Task: estimate the r²SCAN+rVV10 result for the (001) tetragonal Mg2HgZn2Se5 surface (I-4m2, no. 119) (remark: may be polar).
Answer: γ_surf 1.48 J/m^2